Q: What does r2SCAN+rVV10 give for a surface Pt atom (bonded to 9 Pt, and to Hf of the adsorbate; 0.1 Å above the adsorbate-free surface's top heavy atom) beside intact adsorbed HfCl4 on adsorbate-free Pt (111) facet (coverage 0.94 per nm²)?
A: The length of the shortest platinum–platinum bond is 2.71 Å, the max. Pt-Pt bond distance is 2.93 Å and the distance from surface Pt to the bonded Hf atom of the adsorbate is 2.52 Å.